Ga2AlN3(010) surface (Imm2) was studied in band alignment in G0W0 (on r2SCAN's bands), where its G₀W₀ ionisation potential (IP) equals 7.34 eV and its electron affinity χ of the lowest-energy surface from G_0W_0 equals 3.11 eV.

Co5Ga(11-2) surface (C2/m) was studied in r2SCAN, where its O adsorption energy (r2SCAN) equals -0.33 eV.

MgCdSn2P4 (I-4) was studied in r2SCAN, where its high-frequency dielectric constant ε_∞ (r2SCAN) equals 9.04.

CsMo2O6 (Cmmm) was studied in r2SCAN, where its magnetization M equals 0.0 μB/atom.

Experiment gives LiAlO2 (R-3m) a density of 3.401 g/cm³ (α). Within r2SCAN, layered alpha-lithium aluminium oxide is found to have a crystallographic density D_x of 3.42 g/cm3, a decomposition energy (negative if stable) of -83 meV/atom and an E_coh of 5.68 eV/atom.

When Ca3P2 (phase not stated) is measured, the formation enthalpy is -506 kJ/mol (single crystal, 298 K). tricalcium diphosphide (C2/m) was studied in r2SCAN, where its formation enthalpy equals -1.3 eV/atom.

KLiAgSbS4(100) surface (P-42_1m) was studied in r2SCAN+rVV10, where its surface energy γ equals 0.4 J/m².

titanium oxynitrate (Cmc2_1) was studied in r2SCAN+U+rVV10, where its mean atomic volume equals 12 Å³ per atom.

Experimentally, AlO(OH) (boehmite, Cmcm) has a formation enthalpy of -987.4 kJ/mol, or -2.558 eV/atom (298 K). Within r2SCAN+rVV10, aluminium oxide hydroxide (R3m) is found to have a formation enthalpy of -2.5 eV/atom.

Mg3HgSe4(100) surface (Pm-3m) was studied in r2SCAN+rVV10, where its surface energy γ equals 0.5 J/m².

Within r2SCAN+rVV10, Cs5Ba4Nb4O16 (Cmmm) is found to have a formation enthalpy of -2.8 eV/atom.

Ni3Ta7O19 (P6_3/m) was studied in r2SCAN (remark: the magnetic order is undecided), where its magnetization M equals 0.1 μB/atom.

Ti4N5(2-21) surface (P-1) was studied in r2SCAN, where its surface energy γ equals 1.2 J/m².

Lu3CuSiS7 (P6_3) was studied in derived from HSE06, and from the study of doping limits (r2SCAN, against HSE06's band edges), where its energy span from the hole-doping limit to the electron-doping limit equals 1.24 eV.

Within r2SCAN+rVV10, diammonium squarate (C2/m) is found to have a G-modulus of 10 GPa and a Young's modulus E of 27 GPa.

Within HSE06, BaGdO2F (Imma) is found to have a theoretical energy band gap of 5.1 eV.

Within SCAN, BaAcSiO3N (Pnma) is found to have a formation enthalpy of -2.9 eV/atom.

Within r2SCAN, W3Mo3Al2(13-41) surface (R32) is found to have a surface energy γ of 3.3 J/m².

Within r2SCAN, the (0001) surface of CsRb2Bi2Nb3O12 (R-3m) (remark: may be polar) is found to have a surface energy γ of 0.2 J/m².

Within r2SCAN, Ti2TaC2Sb2 (R-3m) is found to have a crystallographic density D_x of 7.62 g/cm3, an E_coh of 6.07 eV/atom and a density of states at the Fermi level of 0.491 per eV per atom.

Within r2SCAN, Co5Ga4Ge (R-3m) is found to have a G-modulus of 86 GPa and a Young's modulus E of 224 GPa.

BeAlVO4 (Pnma) was studied in r2SCAN, where its bulk elastic modulus equals 225 GPa.

LiGa3As2Te2 (F-43m) was studied in HSE06, where its theoretical lowest direct bandgap equals 1.24 eV.

ReSiP(11-20) surface (P3m1) was studied in r2SCAN, where its surface energy γ equals 1.9 J/m².